- GeSb$_2$Se$_2$Te$_2$ (space group R-3m), -1.5% (0001) biaxial strain: PET-OMat-S (machine-learned potential) strain-induced change in total energy 3.894 meV per atom, mean in-plane normal stress in the tension-positive convention -1.371 GPa
- ordered Ge$_{0.2}$Si$_{0.8}$ (space group R-3m), applied [11-20]–[1-100] shear of +3.6%: DFT-PBEsol strain-induced change in total energy 5.279 meV per atom, shear stress σ$_s$ 2.287 GPa
- FePtPd$_3$Ni$_3$ (space group P-4m2), applied [001]–[100] shear of +1.5%: SevenNet-0 (machine-learned potential) strain-induced change in total energy 0.645 meV per atom, shear stress σ$_s$ 1.026 GPa
- Cd$_2$OS (space group P3m1), (0001) biaxial strain, ε$_∥$ = +3.6%, ε$_⊥$ = 0: rev-vdW-DF2 strain-induced change in total energy 22.64 meV per atom, mean in-plane normal stress in the tension-positive convention 4.404 GPa